We ran HSE06 on r2SCAN geometries on an In atom (neighbours O at 2.13, 2.13, 2.14 and 2.22 Å; H at 1.75 Å; nearest metal In at 3.31 Å; 1.75 Å from the defect) at interstitial H (charge -1; as H on metal; nearest metals In at 1.8 Å, Ga at 2.7 Å, In at 2.9 Å, Ga at 3.3 Å and Ga at 3.7 Å) in amorphous 2:2:1 indium-gallium-zinc oxide (remark: such values missed their lab check, which had only other elements; a learned potential made the glass; usually not the lowest form at this charge; includes a lasting rearrangement of the glass) and found that its ¹¹⁵In NQCC (C_Q) is -316 MHz and its quadrupolar asymmetry parameter ηQ is 0.68.
We ran HSE06 on r2SCAN geometries on an In atom (bonded to 6 O; 3.87 Å from the defect) at an O vacancy holding one H (charge +1; as H on metal; the missing O was bonded to 1 Ga and 3 Zn; nearest metals Zn at 1.8 Å, Zn at 1.9 Å, Zn at 2.6 Å, Ga at 3.0 Å and In at 3.4 Å) in amorphous-phase InGaZnO4 (remark: such values missed their lab check, which had only other elements; a learned potential made the glass; the sign means little, as η is near 1) and found that its ¹¹⁵In NQCC (C_Q) is 176 MHz.
We ran HSE06 on r2SCAN geometries on an In atom (bonded to 4 O and 1 H; to 5 O without the defect; 2.07 Å from the defect) at an O vacancy holding one H (charge -1; as H on metal; the missing O was bonded to 3 In and 1 Ga; nearest metals In at 1.8 Å, In at 2.4 Å, Ga at 2.6 Å, In at 3.5 Å and In at 3.6 Å) in amorphous In-Ga-Zn oxide (In:Ga:Zn = 2:1:1) (remark: such values missed their lab check, which had only other elements; a learned potential made the glass; it may ionize in a larger cell; metals trap two of the electrons, and in HSE06 such forms are almost never as stable as charge +1; includes a lasting rearrangement of the glass; the sign means little, as η is near 1) and found that its ¹¹⁵In NQCC (C_Q) is -328 MHz.
We ran DFT-r2SCAN on an In atom (bonded to 5 O; 2.67 Å from the defect) at interstitial H (charge +1; as a hydroxyl; nearest metals Zn at 2.2 Å, In at 2.6 Å, In at 2.7 Å, In at 2.8 Å and In at 2.9 Å) in amorphous 10:1:1 indium-gallium-zinc oxide (remark: such values missed their lab check, which had only other elements; a learned potential made the glass) and found that its ¹¹⁵In NQCC (C_Q) is -140 MHz and its quadrupolar asymmetry parameter ηQ is 0.70.